1. Nb-Rh compound NbRh [P4/mmm]: r2SCAN+rVV10 theoretical E_gap 0.0 eV [experiment: band gap 0 eV (L1_0, a metal, no gap)]
2. 4H-SiC, doped with 10^18.3 cm⁻³ Al, grown at 1350 °C with anion share 1 and 10^−1 bar of hydrogen: HSE06 defect energies with charge correction (remark: hydrogen from H2 or its compound with the anion, whichever gives it the lower chemical potential) acceptor depth 0.213 eV
3. InAs doped to 10^15.8 cm⁻³ with zinc and grown at 550 °C with the anion chemical potential a fraction 1 of the way from the anion-poor to the anion-rich limit: VASP (PBEsol with hybrid band edges) log10 of the p-type carrier density in 1/cm³ 14.67, common logarithm of the compensating charge per cubic centimetre 16.35, supersaturation in energy terms -0.652 eV
4. lanthanum tin iodide LaSnI [C2/m]: r2SCAN+rVV10 formation enthalpy -1.2 eV per atom
5. GaAs incorporating 35% GaP and 10^18.9 magnesium atoms per cm³, grown at 1000 °C with anion share 0.75 under a hydrogen pressure of 10^−1 bar and subsequently heat-treated at 475 °C: VASP (PBEsol with hybrid band edges) log10 of the p-type carrier density in 1/cm³ 18.85, acceptor depth 0.0269 eV, supersaturation in energy terms -0.0520 eV
6. In2 O6 Te1 [P42/mnm]: DD-RSH-CAM theoretical DD-RSH-CAM band gap 4.18 eV
7. anti-ThCr2Si2-type La2BiO2, (101) surface plane: r2SCAN meta-GGA surface formation energy 0.8 J/m2
8. Os(0001) with a lattice strain of +1% (400 °C, 10000 Pa): RPBE lowest ΔE for place exchange with the second layer 0.00 eV, activation energy for O + H 1.68 eV, activation barrier for OH + H 0.83 eV
9. Si: silicon with 2 P added and 1 Si removed, structure ddecb9: our DFT code (PBEsol) energy change from the start 0.56 eV
10. Th-Zr-Bi compound ThZr3Bi [I4/mmm]: r2SCAN+rVV10 magnetic moment 0.0 Bohr magnetons per atom
11. ThS2Cl2 [C2/m]: HSE06+D3 theoretical E_gap 2.9 eV
12. O4 Rb4 Si1 [I-4]: r2SCAN meta-GGA theoretical min. direct gap 2.95 eV